formula, symmetry, system, functional, remark, result
In2GaAs3, C2/m, -1% biaxial strain in the (001) plane, SevenNet-0 (machine-learned potential), doubtful: this method may have relaxed the cell to another structure than the given one, cell volume per atom 23 Å³ per atom
tetragonal MoAu8, I4/mmm, -, r²SCAN, doubtful: it includes the strain energy of another functional's geometry, ΔH_f 0.2 eV/atom
hexagonal La3O, P6322, -, GGA-PBEsol, -, electronic DOS in a window of about ±0.2 eV centered on the Fermi energy 1.200 states/eV per atom; G_H 18.70 GPa; Young's modulus (Voigt–Reuss–Hill average) 49.92 GPa; elastic tensor component C11 73.56 GPa; elastic tensor component C12 39.71 GPa; elastic tensor component C13 37.53 GPa
trigonal LaPtSbO6, P-31c, -, r²SCAN, -, m_e* 2.57 mₑ
orthorhombic CCl2F3I, Cmce, -, HSE06+D3, -, calculated E_g 3.5 eV
orthorhombic HfV2Ta6C6, Immm, -, PET-MAD-S 1.6 (machine-learned potential), -, ΔH_f -0.7 eV/atom
Nb3W4Mo, I4/mmm, at 2.5 GPa, r²SCAN, -, length of lattice vector a 4.522 Å; unit-cell parameter c 25.65 Å; ρ 14.06 g/cm3; average nearest-neighbor distance 2.765 Å; shortest Nb–neighbor distance in the first coordination shell 2.754 Å; longest Nb–neighbour distance in the first coordination sphere 2.791 Å
orthorhombic Al2Ni, Pnma, -, MACE-MPA-0 (machine-learned potential), -, cell volume per atom 13 Å³ per atom
In3Al3S2Te4, Cm, -, HSE06+D3(BJ), -, calculated smallest valence-to-conduction band gap at the same k-point 1.941 eV
monoclinic MgIn2Se2Te2, C2, -2.4% (001) biaxial strain, HSE, -, calculated smallest valence-to-conduction band gap at the same k-point 1.800 eV; hole eff. mass (directional harmonic avg.) 0.292 mₑ; E(ε) − E(0) 7.434 meV atom⁻¹; half-trace of the in-plane stress tensor (compression negative) -1.554 GPa
cubic TiPdNi4, F-43m, -2.4% [001] uniaxial strain, r²SCAN, -, cell volume per atom 12 Å³ per atom
tetragonal MnPd2Co, I4/mmm, -, HSE, -, calculated E_g 0.0 eV
Sr2CdGeN, P21/m, -3% biaxial strain in the (001) plane, GGA-PBEsol, -, electronic DOS in a window of about ±0.2 eV centered on the Fermi energy 0.403 states/eV per atom; half-trace of the in-plane stress tensor (compression negative) -3.208 GPa
cubic WCu7, Fm-3m, -, GGA-PBEsol, -, ΔH_f 0.3 eV/atom
hexagonal BaCo2Ge, P63/mmc, external pressure of 3 GPa, GGA-PBEsol, -, length of lattice vector a 4.074 Å; unit-cell parameter c 10.75 Å; ρ 7.047 g/cm3; average nearest-neighbor distance 2.497 Å; shortest Co–neighbor distance in the first coordination shell 2.362 Å; longest Co–neighbour distance in the first coordination sphere 2.391 Å
orthorhombic CdZn3S2Se2, Cmm2, constrained to the PbZn3S2Se2 lattice, r²SCAN, -, m_e* 0.14 mₑ
hexagonal FeHg2Al3Ga3, P-62m, -, MACE-MPA-0 (machine-learned potential), without LO-TO splitting, highest optical phonon frequency at Γ 251 cm-1
hexagonal Mo3InO9, P6mm, +1.2% [0001] uniaxial strain, r²SCAN, -, average transverse strain -0.161 %
triclinic Cd2Zn3Te2O3, P1, constrained to the Mg2Zn3Te2O3 lattice, r²SCAN, -, calculated E_g 0.4 eV
Ti7Ru, I4/mmm, -, r2SCAN+SOC, -, ΔH_f -0.1 eV/atom
Ba2SrTa2O8, R-3m, -, GW (G₀W₀@r2SCAN), -, calculated smallest valence-to-conduction band gap at the same k-point 6.121 eV
monoclinic HfCrNb2C4, C2/m, NSP calculation, r²SCAN, -, electronic DOS in a window of about ±0.4 eV centered on the Fermi energy 0.551 states/eV per atom
monoclinic Ta3Si5Ge, C2, -, PET-MAD-S 1.6 (machine-learned potential), -, cell volume per atom 15 Å³ per atom
tetragonal CoCu4Al2, I4mm, -, MACE-MPA-0 (machine-learned potential), -, G_H 22.13 GPa; Young's modulus (Voigt–Reuss–Hill average) 62.55 GPa; elastic tensor component C11 169.4 GPa; elastic tensor component C12 84.74 GPa; elastic tensor component C13 111.8 GPa; elastic tensor component C33 130.7 GPa